Simulation summary

Calculations on the gas-phase oxidative addition Ru(CH3)Cp(CO) + Cl2 → Ru(CH3)CpCl2(CO) with ωB97X-D3(BJ) yield a ΔrS(298 K, 1 bar) of -172.8 J/(mol K) and a ZPE contribution to the enthalpy of reaction of 14.6 kJ mol⁻¹.

Calculations on one adsorbed Ti atom at a B-type step (triangular, {111}-like step face) on Ti(0001) with RPBE (remark: the same calculation in r2SCAN+rVV10 missed its lab check on barriers; functionals disagree on its spin) yield a terrace hopping barrier, upper terrace of 0.023 eV, an energy barrier for hops parallel to the step, at its lower edge of 0.156 eV, a step-edge crossing barrier for a downward hop, referenced to the adatom at the upper edge of 1.270 eV, an Ehrlich–Schwoebel barrier for hopping (step-descent saddle energy minus terrace saddle energy) of 1.130 eV, an energy barrier for an adatom at the upper step edge to descend by exchange with a step-edge atom of 0.411 eV and an ESB for descent by exchange (descent transition state relative to terrace transition state) of 0.270 eV.

With DFT (r2SCAN), we obtain for an O atom (bonded to 2 In and 2 Ga at 1.88 to 2.26 Å) in amorphous In-Ga oxide (In:Ga = 1:1) (defect-free, quenched sample 8) (remark: such values missed their lab check; a learned potential made the glass) a ¹⁷O NMR quadrupolar coupling parameter C_Q of 2.25 MHz and an EFG asymmetry parameter η of 0.32.

Calculations on the P63mc phase of AlN incorporating 3.0×10²¹ O atoms per cm³ in place of 6.25% of its N atoms (regularly spaced neutral dopants, constrained to the pristine r2SCAN cell, no SO coupling) with DFT (r2SCAN) (remark: not checked against measurements; one dopant per cell can't show mixed charge states) yield a free electrons per dopant of 1.

Calculations on a Si atom (bonded to 1 O at 1.66 Å and 3 Si at 2.35 to 2.39 Å; 5.2 Å from the defect's centre; 1.0 Å into the Si from the interface) at interstitial H (charge -1; 1.3 Å into the amorphous SiO2 from the interface) in a stack of SiO2 on Si(110) with HSE06 ΔSCF (remark: atoms' shifts narrowly missed their lab check; one small model of the interface; the frozen core made Si's shifts 12% too large in test molecules) yield a Si 2p binding energy shift with respect to the average in the interior of defect-free silicon of 0.58 eV.

With PBEsol ΔSCF on r2SCAN+rVV10 geometries, we obtain for a W atom (bonded to 4 N, and to Ni of the surface) of intact adsorbed W(NtBu)2(NMe2)2 on bare (010) surface of NiSi (space group Pnma, b < a and b < c) (at a coverage of 0.44/nm²) (remark: not checked against measurements; the thin slab distorts; the surface is metastable, as it has a lower form; partly dissociated, with a bond stretched by over 18%; less sure for a transition metal in a compound) a core-level W 4f7/2 binding-energy shift (relative to W bonded to 4 N in gaseous W(NtBu)2(NMe2)2, after adding the adsorbate-free surface's work function) of -0.74 eV.

With RPBE, we obtain for methanol adsorbed on clean Nb(110) (molecular adsorption, coverage 0.81 nm⁻²) (remark: at best metastable, as a reacted form is lower in r2SCAN+rVV10) a shortest interfacial O-Nb bond, adsorbate O to substrate Nb of 2.53 Å.

With optB88-vdW//rev-vdW-DF2, we obtain for the reaction AlH3(N(CH3)3)* → AlH3* + N(CH3)3* on Mo(110) precovered with 14.3 Al per nm² (1.12 nm² cell) (remark: the same calculation in rev-vdW-DF2 missed its lab check on clean surfaces' barriers; the clean surface was searched harder than the layer) a ΔEa,app (covered − clean), with gas-phase reference states of 1.02 eV.

With PBEsol ΔSCF on r2SCAN+rVV10 geometries, we obtain for a surface Ta atom (bonded to 10 Ta, and to 3 C and Ru of the adsorbate; 0.1 Å above the adsorbate-free surface's top heavy atom) beside reacted Ru(EtCp)2 (split into C14H17Ru (on Ta) and H (on Ta)) on pristine Ta(110) (at a coverage of 0.81/nm²) (remark: its lab check passed, but had no case like this; other products may be lower) a binding energy of the Ta 4f7/2 photoemission line (zero at the Fermi level, calibrated using one measured line) of 22.19 eV and a Ta 4f7/2 chemical shift referenced to the substrate's own Ta 4f7/2 line of 0.62 eV.

Calculations on an O atom (bonded to 2 In, 1 Ga and 1 Zn at 1.98 to 2.15 Å) in amorphous In-Ga-Zn oxide (In:Ga:Zn = 2:3:1) (defect-free, quenched sample 7) with DFT (r2SCAN) (remark: such values missed their lab check; a learned potential made the glass) yield a ¹⁷O NMR quadrupolar coupling parameter C_Q of -1.79 MHz and an EFG asymmetry parameter η of 0.53.

Calculations on interstitial O near the interface of SiO2 on Si0.75Ge0.25(110) strained to Si (0.3-Å depth in Si0.75Ge0.25 relative to interface 1, 2 Si first neighbours at q = 0 versus 2 at q = -2) with DFT (r2SCAN) (remark: one site in one model; one charge is only metastable; the same calculation in HSE06 missed its lab check) yield a (0/-2) charge transition level above the VBM of Si0.75Ge0.25 of 2.14 eV.

With r2SCAN+rVV10, we obtain for monoclinic ZrO2, space group P21/c, with Ge on 3.12% and Ce on 3.12% of cation sites (no applied stress, one SQS realization with cell contents Zr30GeCeO64) an average low-frequency dielectric constant at constant strain of 20.1, a lowest eigenvalue of the clamped static dielectric tensor of 16.9, a middle principal static relative permittivity at fixed strain of 20.6 and a highest principal static k value at fixed strain of 22.9.

With ωB97M-V/SMD//B3LYP-D4 with no outer waters, we obtain for [Ce(C6H6O7)(H2O)6]⁺(aq) (capped square antiprismatic, doublet, ligand bound by 1 alcohol OH and 2 carboxyl O, protonated at carboxyl O and coordinated alcohol O; ligand, in any protonation state: citrate) a highest occupied orbital eigenvalue εH of -8.766 eV, an ε_LUMO (orbital may be diffuse) of 0.356 eV, a ΔG_solv (implicit solvent) of -525.5 kJ mol⁻¹ and an electric dipole moment with respect to the center of mass of 23.26 D.

With r2SCAN on HSE06 geometries, we obtain for titanium-site technetium (Tc_Ti) in rutile titania (charge +2, spin 1/2, about C2 symmetry, nucleus: O with 1 Tc at 1.89 Å and 2 Ti at 2.04 to 2.07 Å, 1.89 Å from the atom with the most spin, mean of 4 alike) (remark: in a test radical the isotropic part was over 25% off the all-electron value) a ¹⁷O isotropic hyperfine coupling constant of -4.24 MHz and a ¹⁷O dipolar hyperfine coupling T (A∥ = a_iso + 2T) of -10.7 MHz.

Calculations on the reaction SiH2Cl2* → SiHCl2* + H* on Si-terminated IrSi(011) (axes b < a < c) precovered with 5.1 F per nm² (A = 1.57 nm²) with RPBE//rev-vdW-DF2 yield a reverse reaction barrier with respect to separately adsorbed products of 0.97 eV.

With B2GP-PLYP-D3(BJ)//ωB97X-D3(BJ), we obtain for the gas-phase dissociative electron attachment e⁻ + MgCp(NEt2) → MgCp⁻ + NEt2 (remark: not checked against measurements) a thermochemical threshold Eth(0 K) of 2.10 eV.